Calculations on LiZn2ScO4 (I-42m) with HSE yield an average volume per atom of 12 Å³ per atom.